First-principles data

| Compound | Space group | Case | Functional | Remark | Result |
|---|---|---|---|---|---|
| Fe$_3$Sn | Fm$\bar{3}$m, no. 225 | Zn incorporated on the Fe sublattice (ZnFe) (next to 4 Fe and 4 Sn), 16.7% Zn doping | DFT (PBEsol) | - | density of states within about 0.4 eV of the Fermi level 0.881 states/eV per atom; spin polarisation near the Fermi level -40.60 %; net spin moment of the cell 11.01 μB; largest spin moment on one atom 2.310 μB |
| Sn$_3$Si$_5$C$_3$Ge$_5$ | Pm, no. 6 | Sb incorporated on the Ge sublattice (SbGe) (site 1 of 5), 1 of 10 replaced | r2SCAN meta-GGA | - | density of states within about 0.4 eV of the Fermi level 0.129 states/eV per atom |
| Ti$_3$AgS$_6$ | P$\bar{3}$1c, no. 163 | Se incorporated on the S sublattice (SeS), 1 of 24 replaced | r²SCAN+SOC | - | density of states within about 0.4 eV of the Fermi level 0.461 states/eV per atom |
| Mn2MoWPt2Ni2 | Fmmm | - | vdW-DF2 | doubtful | density of states within about 0.4 eV of the Fermi level 0.880 states/eV per atom; spin polarisation near the Fermi level -15.38 %; largest spin moment on one atom 1.554 μB |
| Ca$_2$PdAl$_3$ | R$\bar{3}$m, no. 166 | Ge incorporated on the Al sublattice (GeAl), 1 of 12 replaced | DFT (PBEsol) | - | density of states within about 0.4 eV of the Fermi level 0.481 states/eV per atom |
| Ir$_3$Rh$_{15}$Al$_{16}$Ga$_2$ | C2/m, no. 12 | dopants far apart | HSE06 hybrid DFT | - | density of states within about 0.4 eV of the Fermi level 0.231 states/eV per atom |
| La$_2$Au$_3$GaAl$_4$ | P$\bar{4}$m2, no. 115 | - | r2SCAN meta-GGA | - | density of states within about 0.4 eV of the Fermi level 0.400 states/eV per atom |
| γ-Ti3O5 | C2/c | Si substituting for Ti (site 1 of 2), 1 in 12 | r2SCAN meta-GGA | - | density of states within about 0.4 eV of the Fermi level 0.583 states/eV per atom |